{"formula": "CrCoNiPt", "sg": "Pmmm", "xc": "LDA (VWN)", "remark": "doubtful", "magnetic moment [μB per atom]": 0.30}
{"formula": "Ca8Pt5Au", "sg": "I-4", "xc": "HISS", "electronic density of states near the Fermi level (within about 0.4 eV) [states/eV per atom]": 0.341}
{"formula": "Hf4BN2", "sg": "Cmcm", "case": "neutral interstitial hydrogen atom (H(i)), 42-atom cell, chemical potentials of the pure elements", "xc": "PET-MAD-S 1.6 (machine-learned potential)", "defect formation energy [eV]": -0.46}
{"formula": "keithconnite (Pd20Te7)", "case": "platinum-for-palladium substitution (Pt(Pd)) (site 3 of 4), sublattice concentration 1/20", "xc": "r2SCAN+rVV10", "remark": "doubtful: it includes the strain energy of another functional's geometry", "substitution energy E_sub [eV]": 0.54}
{"formula": "(110) TiW surface", "sg": "Cmme", "case": "7.7 Å slab", "xc": "BEEF-vdW", "electronic density of states near the Fermi level (within about 0.2 eV) [states/eV per atom]": 1.327}
{"formula": "Co3CuSn6", "sg": "P3m1", "xc": "DFT (PBEsol)", "electronic density of states near the Fermi level (within about 0.4 eV) [states/eV per atom]": 0.601, "energy of mixing ΔE_mix (reference states: Cu2Sn3 and Co2Sn3, both in space group P63/mmc) [meV atom⁻¹]": -18.26}
{"formula": "TeSe2O6", "sg": "P21/c", "xc": "DFT-LDA", "theoretical band gap [eV]": 1.81}
{"formula": "Ti4SiN2", "sg": "Cmcm", "case": "neutral Ti-on-Si antisite, 42-atom cell, from the pure elements", "xc": "DFT (PBEsol)", "defect formation energy [eV]": 3.15}
{"formula": "SnPtS3Se", "sg": "C2/m", "case": "neutral S-on-Se antisite, 48-atom cell, from the pure elements", "xc": "PET-OMAD-S (machine-learned potential)", "defect formation energy [eV]": -0.04}
{"formula": "BaAuSn", "case": "(11-20)-oriented film, roughly 12 Å in thickness, outermost Sn sites occupied by Si", "xc": "r2SCAN meta-GGA", "workfunction [eV]": 3.09}
{"formula": "(010) RbNa5As2 surface", "sg": "Immm", "case": "13.4 Å slab", "xc": "r2SCAN meta-GGA", "theoretical smallest valence-to-conduction band gap at the same k-point [eV]": 0.421}
{"formula": "Ge2SeTe", "sg": "Pmc21", "xc": "r2SCAN+rVV10", "formation energy from the elements [eV/atom]": -0.09}
{"formula": "Ga6P2AsSb3", "sg": "P3m1", "case": "selenium-for-antimony substitution (Se(Sb)) (site 2 of 3), sublattice concentration 1/9", "xc": "r2SCAN meta-GGA", "unit cell dimension a [angstrom]": 4.135, "c [angstrom]": 20.18, "mean distance between the dopant and its 4 nearest neighbours [angstrom]": 2.563, "atomic volume change ΔΩ/Ω_0 [%]": -0.090}
{"formula": "Sc2Zn3In3", "sg": "Pmmm", "xc": "HSEsol", "electronic density of states near the Fermi level (within about 0.4 eV) [states/eV per atom]": 0.371}
{"formula": "Rh3Cu5", "sg": "R-3m", "case": "neutral copper vacancy (V(Cu)) (site 3 of 3), simulation box of 32 atoms", "xc": "r2SCAN+D3(BJ)-ATM", "electronic density of states near the Fermi level (within about 0.4 eV) [states/eV per atom]": 0.905}
{"formula": "MoV4SSe9", "sg": "R3m", "xc": "r2SCAN+D3(BJ)", "electronic density of states near the Fermi level (within about 0.4 eV) [states/eV per atom]": 0.207, "spin polarization near the Fermi level [%]": 7.93, "maximum atom-resolved spin moment [μB]": 1.188}